Simulation summary

Within r2SCAN+rVV10, the tetragonal GeO2(100)/hexagonal CdSe(10-10) interface is found to have a work of separation of 0.325 J/m², a shortest distance across of 3.04 Å and an interface dipole of 0.500 eV. F-43m ZnTe(110) on Pbcn MgTe2O5(001) was studied in r2SCAN+rVV10, where its work of separation equals 0.216 J/m², its shortest distance across equals 2.06 Å and its interface dipole equals 0.787 eV. Within r2SCAN+rVV10, P4/nmm BiOI(001) on Pmc21 ScAlN2(010) [wurtzite (10-10)] is found to have a work of separation of 0.489 J/m², a shortest distance across of 3.08 Å and an interface dipole of 0.853 eV. Within r2SCAN+rVV10, the ZnTe(110)/Tl2O(0001) interface is found to have a work of separation of 0.223 J/m², a shortest distance across of 3.83 Å and an interface dipole of -0.0152 eV.